| compound | symmetry | theory | result |
|---|---|---|---|
| UBa$_{2}$Rb$_{3}$S$_{6}$ | C2/m, No. 12 | r2SCAN+rVV10 | V/N 32 Å³/atom |
| TaTlBr$_{6}$ | C2/c, No. 15 | HSE06 | theoretical min. direct gap 2.53 eV; theoretical fundamental gap including spin–orbit effects 2.43 eV; theoretical minimum direct band gap with spin-orbit coupling 2.43 eV |